{"compound": "sphalerite (zinc(II) sulfide)", "system": "sulfur-on-zinc antisite, μ_tot(q = +2) = 0 μB, μ_tot(q = +1) = 1 μB", "method": "HSE", "remark": "the spin is unsure; a lower electronic state was found; such barriers missed their lab check, and real ones can be far lower", "classical barrier for hole capture at charge state +1 (configuration-coordinate diagram) [eV]": 0.09}
{"compound": "α-aluminium oxide", "space_group": "R-3c", "system": "oxygen–silicon defect pair (O_i–Si_Al), charge 0, spin 1/2, about C1 symmetry, nucleus: O with 4 Al at 1.86 to 1.98 Å, 4.04 Å from the atom with the most spin", "method": "HSE", "remark": "this charge is never the stable one", "¹⁷O principal hyperfine coupling constant (smallest in magnitude) [MHz]": -14.1, "intermediate-magnitude principal value of the ¹⁷O hyperfine tensor [MHz]": -14.1, "oxygen-17 hyperfine interaction tensor eigenvalue farthest from zero [MHz]": -29.6, "core contribution to the ¹⁷O Fermi contact term [MHz]": 3.79}
{"compound": "amorphous gallium-zinc oxide (1:5 Ga:Zn)", "system": "O atom (neighbours Ga at 1.85 Å (which has 4 O), Zn at 1.93 Å (4 O), Zn at 1.96 Å (4 O); 3.1 Å from the defect) at an O vacancy (charge 0; the missing O was bonded to 4 Zn; nearest metals Zn at 1.6 Å, Zn at 1.7 Å, Zn at 1.9 Å, Zn at 2.4 Å and Zn at 3.1 Å)", "method": "r²SCAN ΔSCF", "remark": "not checked against measurements; a learned potential made the glass", "oxygen 1s core-level binding energy minus its mean value in the film without defects [eV]": -0.14}
{"compound": "AlH2(dmap) adsorbed on Al/Cu-terminated η2-CuAl(001) (axes b < c < a)", "system": "dmap: 1-dimethylamino-2-propoxide", "method": "detailed balance with unit sticking on r²SCAN+rVV10//rev-vdW-DF2", "remark": "the same calculation in rev-vdW-DF2 missed its lab check on binding energies", "log10 of the thermal desorption rate constant k_des in s⁻¹ at 200 °C": -12.3, "log10 of the thermal desorption rate constant k_des in s⁻¹ at 300 °C": -6.9, "log10 of the thermal desorption rate constant k_des in s⁻¹ at 400 °C": -3.1}
{"compound": "Cu(001)/P4mm-PbTiO3(001)/Cu(001) junction in short circuit", "system": "16-cation-layer film, bottom/top termination TiO2/PbO, fcc-Cu strained to the film lattice, abrupt monodomain model, upward polarization obtained by spontaneous switching of the downward state", "method": "LDA on r²SCAN+rVV10 geometries", "remark": "the same calculation in HSE06 missed its lab check; the electrode is strained by up to 8.7%; a band edge is near the Fermi level in r2SCAN+rVV10, so carriers may spill into the film", "electron barrier Φ_e at the interface with negative bound polarization charge [eV]": 0.70, "n-type SBH (polarization into the interface) [eV]": 0.06, "hole barrier height for polarization directed away from the interface [eV]": 0.90, "hole injection barrier at the electrode to which the polarization points [eV]": 1.55}
{"compound": "sublimation 1/4 Zn4(C7H14NO2)4(Me)4(s) → ZnC8H17NO2(g) (C7H14NO2 has SMILES CC(C)N(C(=O)[O-])C(C)C)", "system": "molecular crystal, P41, Z = 4 (primitive cell)", "method": "r²SCAN+rVV10//rev-vdW-DF2", "remark": "the same calculation in rev-vdW-DF2 missed its lab check on differences between like compounds", "sublimation energy excluding zero-point and thermal contributions [kJ/mol]": 148.3, "ΔH_subl at 298 K (est., static energy less 2RT) [kJ/mol]": 143.3}
{"compound": "Si substituting for Ta at the (10-12) twin boundary in WC-type TaN", "system": "one solute atom per 0.69 nm²", "method": "GGA-PBEsol", "remark": "not checked against measurements", "Δ(2γ_int) per solute atom in the Rice-Wang model, solute in the as-cleaved position (negative = embrittling) [eV]": -0.70}
{"compound": "SiGe (F-43m) with Zn on 6.25% of the Ge sites (1.5×10²¹ cm⁻³)", "system": "ordered alloy, periodic array of neutral dopants, at the undoped r2SCAN lattice, no spin-orbit coupling", "method": "HSE06 on r²SCAN geometries", "remark": "not checked against measurements", "undoped-host L-valley offset E_L − E_c [eV]": 0.426, "change from undoped to doped in the band-edge-referenced energy of the L conduction valley [eV]": 0.046}
{"compound": "β-Si3N4(0001) with 6.0 NH2 and 6.0 NH per nm²", "system": "band of the Hf-N stretch of NH2 bonded to Hf (mixed with the motion of the slab's own bonds; one mode per cell) at the reacting site after the step N-H* + N-Hf(NH2)3* → (N)2Hf(NH2)2* + NH3 (earlier: HfCl4 binds at N-H and loses Cl as HCl, then NH3 replaces the grafted group's Cl with NH2, releasing HCl (three times)), 1.5 nm² cell", "method": "rev-vdW-DF2", "remark": "not checked against measurements; the product may have lower forms; less sure, as it couples to atoms that were held", "infrared intensity I_⊥ (per cell, field perpendicular to the surface plane) [km/mol]": 16}
{"compound": "hydroxylated monoclinic HfO2(001), with 7.6 bridging OH per nm², after adding 7.6 HF per nm²", "system": "one impact of a neutral 25 eV Ar atom, incident along the normal, aimed at a point 0.1 Å from the highest Hf atom, on a line that passes 0.70 Å from F at the top and 1.99 Å from H at the top, slab at 0 K", "method": "r²SCAN+rVV10 on r²SCAN geometries", "remark": "not checked against measurements; a longer run might end differently; one trajectory, not a mean", "permanent energy change of the relaxed substrate and any sputtered or scattered species at rest, referenced to the unbombarded substrate and free projectile [eV]": 3.36}
{"compound": "ferroelectric o-phase (Pca21) Hf0.5Zr0.5O2 (001) layer between two grounded Ti-terminated TiN (111) contacts", "system": "8 cation planes thick, ordered alloy, rock-salt TiN strained to fit the film, abrupt single-domain model, polarization counted from cubic fluorite, with La in place of all the outermost cations and 1/2 O removed for each outermost cation at its top interface", "method": "LDA on r²SCAN+rVV10 geometries", "remark": "not checked against measurements; sensitive to spin; such voltages were far off in lab checks, mostly with the wrong sign", "internal bias voltage at zero displacement field (top minus bottom electron barrier height) [V]": 0.81}
{"compound": "Si0.5Ge0.5(100)-(2×1) with the single dangling bond of every dimer atom passivated by H", "system": "gain peak (mostly the antisymmetric deformation of CH3 bonded to C) in the infrared difference spectrum (after less before, reacting groups only, field normal to the surface, 20 cm-1 line width) of the step Si-H* + Hf(NEtMe)4 → Si-Hf(NEtMe)3* + HNEtMe, in-plane cell area of 1.2 nm²", "method": "r²SCAN+rVV10", "remark": "not checked against measurements; one random arrangement of the alloy; the product may have lower forms", "integrated absorption intensity A gained per cell, as for one IR line of equal height [km/mol]": 7.7}
{"compound": "Al substituting for W at the coincidence interface of tetragonal WSi2(110) with Ta-terminated WC-type TaN(0001)", "system": "one solute atom per 0.71 nm², matched at 4:9 surface cells, rotated by 0.2°, TaN strained by 3.1% and 2.3%", "method": "r²SCAN", "remark": "this method missed its lab check; an idealized interface, with no sites tried inside the TaN; the host has moments that may be an artifact; the conductor would break within itself first", "Δ(2γ_int) per solute atom in the Rice-Wang model, solute on the TaN fracture surface (negative = embrittling) [eV]": -0.81, "change in ideal work of separation per unit area on solute segregation, solute remaining on the TaN surface [J/m²]": -0.18}
{"compound": "the reaction Ir(EtCp)(chd)* + H* → Ir(chd)* + EtCpH* on Ir(100)", "system": "EtCpH: 1-ethylcyclopentadiene, chd: 1,3-cyclohexadiene", "method": "optB88-vdW//rev-vdW-DF2", "remark": "the same calculation in rev-vdW-DF2 missed its lab check; an adsorbed state has a lower form, perhaps behind a barrier; only an estimate, as no saddle converged", "activation energy E_a (reference: reactants adsorbed separately) [eV]": 0.25}
{"compound": "reaction Rh(EtCp)(chd)* → Rh(cyclo[C(CHCH3)CHCHCHCH])(chd)* + H* on Rh(111) precovered with 5.7 NH per nm²", "system": "1.57 nm² cell, chd: 1,3-cyclohexadiene", "method": "RPBE//rev-vdW-DF2", "remark": "the barrier may be too high, as the path starts above the reactants' lowest state; it binds differently on the clean surface", "ΔΔE_TS (covered − clean, each vs. gas phase) [eV]": 1.52}
{"compound": "HfO2 on SiO2 (both amorphous)", "system": "O atom (bonded to 1 Si at 1.66 Å and 2 Hf at 2.01 to 2.36 Å; 5.2 Å from the defect's centre; 1.1 Å into the amorphous HfO2 from the interface) at an O vacancy with added H (charge +3; 0.9 Å into the amorphous HfO2 from the interface) in a stack", "method": "PBEsol ΔSCF on HSE06 geometries", "remark": "atoms' shifts narrowly missed their lab check; one small model of the interface; includes a wider rearrangement of the stack; atoms move off their sites; the passivant doesn't stay bonded at the defect", "O 1s BE shift (reference: mean peak position inside the amorphous HfO2, defect absent) [eV]": 1.96, "O 1s binding energy shift due to initial-state effects, relative to the line averaged over the interior of the amorphous HfO2 before the defect is introduced [eV]": 1.42, "final-state relaxation component of the oxygen 1s photoemission shift from the average line inside the amorphous HfO2 before the defect is introduced [eV]": 0.54}
{"compound": "aqueous cleavage of the Si-N bond of Si(OPO(OH)2)(OH)2-NHSiH3 (a cluster model of nitride in phosphoric acid) by H3PO4 with H3O⁺", "system": "reactants plus 3 explicit H2O, preformed etchant complex conc. 1 M, associative mechanism, alt. to lowest path found", "method": "r²SCAN-D4/SMD//B3LYP-D4", "remark": "this method missed its lab check; ωB97M-V's Si-N barriers are far below those from measured etch rates", "ΔG‡ at 25 °C (maximum rise in G from the reactants or any prior minimum) [kJ/mol]": 30.2}
{"compound": "rutile titania", "space_group": "P4_2/mnm", "system": "titanium-site aluminum, μ_tot(q = 0) = 1 μB, μ_tot(q = -1) = 0 μB", "method": "HISS", "remark": "depends on the cell's size; the host also self-traps holes; from an extrapolated curve; such barriers missed their lab check, and real ones can be far lower", "classical barrier for hole capture at charge state -1 (configuration-coordinate diagram) [eV]": 0.09, "hole capture barrier from Marcus theory (initial charge state -1) [eV]": 0.08}
{"compound": "antipolar orthorhombic (Pbca) HfO2 co-doped with 6.25 cat.% Y and 6.25 cat.% Nb", "system": "in-plane lattice fixed to the polar phase's (001) plane at -2% biaxial strain, most stable orientation of this phase, one Hf28Y2Nb2O64 special quasirandom structure", "method": "LDA", "remark": "not checked against measurements", "shortest pseudocubic lattice parameter [Å]": 4.889, "intermediate pseudocubic lattice parameter [Å]": 5.085, "long-axis lattice parameter of the pseudocubic cell [Å]": 5.187}
{"compound": "SiO2(101) (α-cristobalite, single SiOH: 4.9 nm⁻²)", "system": "surface O atom (bonded to Si, and to Si of the adsorbate; 0.3 Å below the adsorbate-free surface's top heavy atom) beside the adsorbed product of the step O-SiHMe(OEt)* + O3 → O-SiH(OEt)(OOOMe)* (earlier: SiHMe(OEt)2 binds at O-H and loses OEt as EtOH), θ = 0.61 nm⁻²", "method": "r²SCAN+rVV10", "remark": "the product may have lower forms", "O-Si bond distance [Å]": 1.61, "r(O_surf–Si_ads) [Å]": 1.61}
{"compound": "a-SiO2 (low density) containing one interstitial La atom", "system": "+1 charge state, average over supercells", "method": "r²SCAN", "remark": "not checked against measurements; the glass is a bond-switching model; a lower path may be missing; charge or spin leaves the guest in some cells", "migration barrier over 10 Å from the lowest-energy site [eV]": 2.86}
{"compound": "monoclinic ZrO2", "space_group": "P21/c", "system": "La on Zr's site next to Nb on Zr's site, charge +1, spin 1/2, about C1 symmetry, nucleus: O with 1 O at 2.10 Å and 4 Zr at 2.21 to 2.51 Å, with the most spin", "method": "HSE", "remark": "a lower, rearranged state exists", "p contribution to the site's PAW-sphere spin magnetisation [electrons]": 0.413}
{"compound": "clean Cu(111)", "system": "reaction WCl4* → WCl3* + Cl* (further dissociation; following WCl5 → WCl4* + Cl*; the grafted W is bonded to seven Cu of the surface), A = 0.88 nm² per surface cell", "method": "rev-vdW-DF2//r²SCAN+rVV10", "remark": "not checked against measurements", "reaction energy, E(products) − E(reactants) [eV]": 0.20}
{"compound": "one O atom on free-standing monolayer h-BN with a single B vacancy whose 3 rim atoms are replaced by O", "method": "r²SCAN+rVV10", "remark": "bonds of the sheet break open; changing places with one of the sheet's atoms may be far easier", "ΔZPE of the barrier for passing through the sheet, from the landing site [eV]": 0.00}